When the ligand redistribution Si(OCH3)4(g) + Si2H6(g) → SiH(OCH3)3(g) + CH3OSiH2SiH3(g) is calculated with r²SCAN-D4//ωB97X-D3(BJ) (remark: not checked against measurements), the enthalpy of reaction at 298 K is 44.5 kJ/mol.

When P impurity at the Sigma 11 (113) symmetric tilt boundary about [1-10] in fcc Cu (one solute atom per 0.85 nm²) is calculated with r2SCAN meta-GGA (remark: not checked against measurements), the free surface segregation energy E_seg (bulk Cu substitutional reference, most stable site on either fracture surface, exothermic negative) is -1.38 eV.

When an O atom (bonded to 2 Ga and 1 Zn; 2.96 Å from the defect) at an O vacancy holding one H (charge +1; as H on metal; the missing O was bonded to 3 Ga; nearest metals Ga at 1.9 Å, Ga at 2.3 Å, Ga at 2.3 Å, Zn at 2.5 Å and Ga at 3.4 Å) in amorphous mixed oxide of indium, gallium and zinc in the atomic proportions 1:2:1 is calculated with r2SCAN meta-GGA (remark: not checked against measurements; a learned potential made the glass; without the cell's charged background, about 0.2 eV higher per unit of positive charge; with the core hole its sign may differ), the initial-state ΔBE(O 1s) vs. the O mean in the defect-free film is 0.24 eV and the initial-state oxygen 1s core-electron binding energy minus that of the same atom without the defect is 0.02 eV.

When H substituting for P (HP) in InP (indium monophosphide) (neutral, H relaxed off the site, like an interstitial beside a vacancy) is calculated with DFT (PBEsol), the hydrogen–indium separation (2 closest In atoms neighbouring H or its initial position) is 2.02 Å, the H–In bond-stretching force constant k (2 closest In among the neighbours of H and of its original site) is 1.1 eV/Å², the H···In contact distance for the 3rd to 4th closest of the In atoms adjacent to H or to its site before relaxation is 3.26 Å and the H–In stretching force constant for the 3rd to 4th nearest In among the neighbors of H and of its initial site is 0.1 eV/Å².

When V interstitial in a-TiN (relaxed from the largest voids, mean over sites) is calculated with RPBE on r²SCAN geometries (remark: the same calculation in r2SCAN missed its lab check; a learned potential made the glass; the electronic state varies in some hops; single hops understate the barrier to diffusion), the energy barrier of the most facile single hop is 1.81 eV and the solution energy at the transition state of the lowest-barrier hop (bulk V reference) is 1.66 eV.

We ran transition-state theory on PBE0-D3(BJ) on the gas-phase reaction Sb(OtBu)3 + H2O → Sb(OH)(OtBu)2 + tBuOH (remark: not checked against measurements; the barrier from the reactants' complex may be much higher) and found that its log10(k′/s⁻¹), with k′ the pseudo-first-order rate constant at 100 Pa co-reactant and 200 °C is -2.9, its log10(k′/s⁻¹), with k′ the pseudo-first-order rate constant at 100 Pa co-reactant and 300 °C is -2.2 and its log10(k′/s⁻¹), with k′ the pseudo-first-order rate constant at 100 Pa co-reactant and 400 °C is -1.6.

When the reaction pyrrole → NC4H4* + H* (by N-H scission, opening one of the surface's Si-O bonds) on methylated amorphous SiO2 as a model for SiOCH, with 2.8 Si–CH3 nm⁻² and 1.4 OH nm⁻² (1.45 nm² cell) is calculated with HSE06-D3(BJ)//r²SCAN+rVV10 (remark: r2SCAN+rVV10 missed its lab check on barriers; one patch of a glass that a learned potential made; the slab may have a lower form), the surface reaction barrier starting from the adsorbed state is 2.17 eV and the transition-state energy relative to the separated reactants is 1.42 eV.

We ran ωB97M-V/SMD//B3LYP-D4 with no outer waters on [Au(OH)3(H2O)] dissolved in water (square planar, singlet) and found that its lowest Au–OH Wiberg bond index is 0.45, its highest Wiberg bond index (WBI) between Au and a hydroxide ligand is 0.57 and its Wiberg bond index (WBI) of the Au–water bond is 0.26.

When Si substituting for As (SiAs) in cubic boron monoarsenide (space group F-43m) (charge -1, atom: As with 4 B at 2.07 Å, 3.4 Å from the defect) is calculated with HSE06 ΔSCF on r²SCAN geometries (remark: such values missed their lab check), the As 3d core-level shift (CLS) referenced to the ideal bulk crystal is -0.47 eV.

We ran HSE06 on r²SCAN+rVV10 geometries on orthorhombic antipolar HfO2 (space group No. 61, Pbca) containing strontium on 3.12% of its cation sites and charge-balancing oxygen vacancies on 1.56% of its O sites (clamped to the polar phase's (111) plane at -2% biaxial strain, in its own lowest orientation, one quasi-random Hf31SrO63 cell) (remark: not checked against measurements) and found that its energy difference from the polar Pca2_1 film, E − E_film(Pca2_1) is -24.1 meV per formula unit.

When HF adsorbed on fluorinated bixbyite In2O3(111), with 3.4 bridging F per nm² (coverage 0.56 per nm², intact) is calculated with r²SCAN+rVV10 (remark: partly dissociated, with a bond stretched by over 18%; at best metastable, as a reacted form is lower in r2SCAN+rVV10; a bond of the surface opens), the shortest bond length between an F atom of the adsorbate and an In atom of the surface is 2.11 Å, the shortest bond length between an H atom of the adsorbate and an F atom of the surface is 1.09 Å, the shortest F-H···F hydrogen bond length, from surface H to acceptor F is 1.18 Å and the largest F-H bond length change upon adsorption is 0.256 Å.

We ran rev-vdW-DF2 on the reaction H2* → 2 H* on Si-terminated CoSi2(111) precovered with 8.1 Cl per nm² (1.12 nm² cell) (remark: this method missed its lab check on clean surfaces' barriers; the surface itself rearranges; DFT didn't follow the whole path) and found that its activation barrier relative to the adsorbed reactant is 1.04 eV, its ETS − E(separately adsorbed products) is 1.37 eV and its saddle-point energy with respect to the gaseous reactant is 1.00 eV.

We ran rev-vdW-DF2//r²SCAN+rVV10 on the reaction BCl3(g) + H* → BCl2* + HCl(g) (exchange with a surface group; the two bonds swap partners) at a surface Ge atom on H-terminated Ge(111) (1.25 nm² cell) (remark: not checked against measurements) and found that its barrier height referenced to the adsorbed state is 1.29 eV, its transition-state energy relative to the separated reactants is 1.07 eV, its ΔE‡_rev (adsorbed products) is 0.72 eV and its overall barrier height, largest energy difference between any state and a later, higher one, counting desorption is 1.29 eV.

When one extra Mo atom in porous carbon-doped silicon oxide (SiCOH) with two methyl groups for each three Si (charge 0, mean over cells' lowest sites) is calculated with r²SCAN+rVV10 on r²SCAN geometries (remark: not checked against measurements; the glass is a bond-switching model), the dissolution energy relative to bulk Mo is 4.78 eV and the solution energy relative to a free molybdenum atom is -1.21 eV.

We ran ωB97M-V//ωB97X-D3(BJ) on the gas-phase dissociative electron attachment e⁻ + SiCl2(NEt2) → SiCl(NEt2) + Cl⁻ (remark: not checked against measurements) and found that its reaction threshold energy from thermochemistry at 0 K is -0.99 eV.

When SiH3OCH(CH3)2(ads) on Si-terminated TiSi2(111), C54 phase is calculated with r²SCAN+rVV10//rev-vdW-DF2 (remark: the same calculation in rev-vdW-DF2 missed its lab check on binding energies), the G_ads (harmonic), 10 Pa, 200 °C is 0.58 eV, the G_ads (harmonic), 10 Pa, 300 °C is 0.85 eV and the G_ads (harmonic), 10 Pa, 400 °C is 1.12 eV.

When a vacant Si site on the Si-terminated (101) facet of NiSi (structure type MnP) (top atoms shifted to the lowest form found in the cut's own cell) is calculated with r2SCAN meta-GGA (remark: not checked against measurements; this form of the face wouldn't be stable in equilibrium), the E_f^eff at 300 °C (relative to stoichiometric bulk) is 0.64 eV.

We ran RPBE on a Si DB with three O nearest neighbours near the Si(001)/SiO2 interface (model #2) (2.6 Å into the amorphous SiO2 from interface 1, total charge 0, reaction: Si-H + HCl → Si-Cl + H2) (remark: one path at one site in one model; not checked against measurements) and found that its forward energy barrier is 2.12 eV, its back-reaction barrier, Eb,rev is 2.23 eV and its reaction energy, ΔE is -0.11 eV.

We ran PBEsol + harmonic transition-state theory on rescaled r²SCAN geometries and vibrations on O interstitial migration in Ti2AlC (space group P63/mmc) (in the fastest direction, within the (001) plane, under 1 bar each of H2O and H2, as if the solution stayed dilute and no compound formed) (remark: not checked against measurements; one saddle of the network is mostly a move of host atoms, with an assumed prefactor; reaching this path from the most stable site may cost more; beyond the dilute limit, so only a formal value) and found that its log₁₀ of the permeability Φ (atoms m⁻¹ s⁻¹) at 100 °C is 22.6, its log₁₀ of the permeability Φ (atoms m⁻¹ s⁻¹) at 400 °C is 21.6 and its log₁₀ of the permeability Φ (atoms m⁻¹ s⁻¹) at 800 °C is 21.3.

We ran PBEsol ΔSCF on r²SCAN+rVV10 geometries on an Al atom (bonded to 3 Cl, and to O of the surface) of intact adsorbed AlCl3 on Mo(110), with half a layer of O in threefold hollows (2×1) (coverage 0.89 per nm²) (remark: its lab check passed, but had no case like this; its calibration, in a metal, may not carry over; at best metastable, as a reacted form is lower) and found that its Al 2p3/2 binding energy (referenced to the Fermi level, calibrated to one measured line) is 74.82 eV.

When an isolated neutral Sc–Ni atom pair (lowest electronic state found, relative to the separate atoms) is calculated with scalar-relativistic PBE0 (remark: not checked against measurements), the interatomic potential energy U(r) at r = 1.8 Å is -1.289 eV.

When gaseous WO(NH2)⁺ (triplet, cation of: amidooxotungsten) is calculated with PBE0-D3(BJ)//ωB97X-D3(BJ) (remark: the singlet is spin-contaminated, so the true gap may differ much; a ground state's spin is unsure), the E(singlet) − E(triplet) is 0.23 eV.

When the gas-phase DEA reaction TaCl2Br2 + e⁻ → TaCl2Br + Br⁻ is calculated with r²SCAN-D4//ωB97X-D3(BJ) (remark: not checked against measurements; a ground state's spin is unsure), the reaction threshold energy from thermochemistry at 0 K is 0.58 eV.

When the gas-phase dissociation GaH2(OMe) → GaH(OMe) + H is calculated with B2GP-PLYP-D3(BJ)//ωB97X-D3(BJ) (remark: not checked against measurements), the bond dissociation energy (BDE) at 0 K is 3.30 eV.

When tetragonal (P42/nmc) Hf0.5Zr0.5O2 co-doped with La on 6.25% and Al on 6.25% of the cation sites, with compensating vacancies on 3.12% of the O sites (stress-free, one quasi-random Hf14Zr14La2Al2O62 cell) is calculated with r²SCAN+rVV10 (remark: not checked against measurements; the tetragonal cell is distorted, and is tetragonal only on average), the shortest lattice parameter of the pseudocubic cell is 5.111 Å, the pseudocubic lattice parameter bpc, with apc ≤ bpc ≤ cpc is 5.122 Å and the largest of the three pseudocubic cell lengths is 5.153 Å.

When gaseous MoF3 (name: molybdenum trifluoride) is calculated with PBE0-D3(BJ)//ωB97X-D3(BJ) (remark: not checked against measurements; a ground state's spin is unsure), the AEA is 1.20 eV and the vertical photodetachment energy of the anion is 2.31 eV.

We ran LAK on r²SCAN geometries on a Ga atom (bonded to 4 O at 1.81 to 1.88 Å) in amorphous In-Ga-Zn oxide (In:Ga:Zn = 2:2:1) (defect-free, quenched sample 5) (remark: such values missed their lab check; a learned potential made the glass) and found that its quadrupole interaction constant C_Q of the ⁷¹Ga nucleus is -16.4 MHz.

When O-covered Rh(100) at a coverage of 0.9 O atoms/nm², starting from the clean surface (1.15 nm² cell) is calculated with r²SCAN+rVV10 (remark: from a provisional projection; its electronic state is in doubt), the ICOHP(O-Rh), mean for added O bonded to 4 Rh is -2.26 eV and the mean O-Rh bond order (ICOBI) for added O bonded to 4 Rh is 0.33.

When the gas-phase dissociative ionization e⁻ + GeH3(OSiMe3) → GeH3 + OSiMe3⁺ (rearranged) + 2 e⁻ is calculated with PBE0-D3(BJ)//ωB97X-D3(BJ) (remark: not checked against measurements), the reaction threshold energy from thermochemistry at 0 K is 10.29 eV.

We ran r2SCAN meta-GGA on wurtzite-type Al0.75Sc0.25N with boron substituted on 2.08% of the cation sites (stress-free, one quasi-random Al35Sc12BN48 cell) and found that its c-axis longitudinal acoustic velocity with piezoelectric stiffening is 9.36 km/s.

When an ordered alloy with Ge substituting for 1 of 32 Si atoms in Si (elemental silicon) (space group Fd-3m) (neutral Si31Ge cell of symmetry I-43m, in tension along [111], other stresses relaxed) is calculated with r2SCAN meta-GGA, the shortest interatomic distance d(Si–Si) at the highest stress for pairs that were neighbours before straining is 2.38 Å, the d_max(Si–Si) at peak stress over the neighbour pairs of the undeformed lattice is 2.76 Å, the shortest interatomic distance d(Si–Ge) at the highest stress for pairs that were neighbours before straining is 2.43 Å and the maximum Si–Ge bond length at peak stress (bonds as defined in the unstrained crystal) is 2.79 Å.

We ran ωB97M-V//ωB97X-D3(BJ) on F loss from CFBr⁺ to give CBr⁺ in the gas phase (remark: not checked against measurements) and found that its ΔE_diss(0 K) is 3.91 eV.